Simulation summary

With r²SCAN+rVV10, we obtain for N2O adsorbed on Si(111)-(1×1)-H with monolayer H termination of the top Si atoms (0.87 intact molecules per nm²) (remark: at best metastable, as a reacted form is lower in r2SCAN+rVV10) a shortest nonbonded distance from adsorbate N to surface H of 2.75 Å, a largest change in N-O bond length on adsorption of 0.001 Å and a largest change in N-N bond length on adsorption of 0.000 Å.